Computed values

r2SCAN on r2SCAN+rVV10 geometries run on unsupported (100) nanosheet of 5 cation layers taken from the Pbcn polymorph of TiO2 (isostructural with α-PbO2), indexed on a 4.5 × 5.5 × 4.9 Å cell, bare (remark: not checked against measurements; these methods wrongly put other TiO2 phases below rutile) finished: E − E_bulk(rutile, P42/mnm) = 475.2 meV per cation, energy of the bulk counterpart above bulk rutile (P42/mnm) = -19.5 meV per cation